Calculated properties

Crystal; Space group; Case; Method; Ionization potential (IP) [eV]
monoclinic Rb2LiLaB2O6; P21/c; (10-2) surface, outermost layer Li, subsurface O, from the bulk band edges; r²SCAN; 4.8
tetragonal ordered In0.75Al0.25Sb; I-42m; (101) surface, outermost layer Sb, subsurface In, from the bulk band edges; HSE06; 4.7
La2MgZnSe5; Cmc21; (010) surface, ending in Se over Mg, from the bulk band edges; r²SCAN; 5.6
tetragonal PdSi3P4; I-42m; (110) surface, outermost layer PdSiP2, subsurface Si2P2, from the bulk band edges; HSE06; 5.9
monoclinic Bi2Te2O7; C2/m; (11-1) surface, outermost layer BiO2, subsurface Te, from the bulk band edges; r²SCAN; 5.5
CdGa2SnAs4; I-42m; (110) surface, ending in half a plane of Ga2As2 over CdSnAs2, from the bulk band edges; r2SCAN+rVV10; 4.6
SnNb2O6; C2/c; (100) surface, ending in half a plane of Sn over O, from the bulk band edges; HSE06; 5.5
orthorhombic Gd2Si2O7 (gadolinium pyrosilicate); Pnma; (100) surface, outermost layer 2 O, subsurface Si, from the bulk band edges; HSE06; 9.0